| Compound | Symmetry | Case | Method | Pair binding energy (> 0 is attractive) for Al<sub>Hf</sub><sup>0</sup> + Al<sub>Hf</sub><sup>0</sup> -> (Al<sub>Hf</sub>–Al<sub>Hf</sub>)<sup>0</sup> [eV] | Pair binding energy (> 0 is attractive) for Al<sub>Hf</sub><sup>-</sup> + Al<sub>Hf</sub><sup>-</sup> -> (Al<sub>Hf</sub>–Al<sub>Hf</sub>)<sup>2-</sup> [eV] |
|---|---|---|---|---|---|
| monoclinic HfO<sub>2</sub> | P2<sub>1</sub>/c | Al–Al defect pair (Al<sub>Hf</sub>–Al<sub>Hf</sub>) | PBE0 | 1.85 | -0.02 |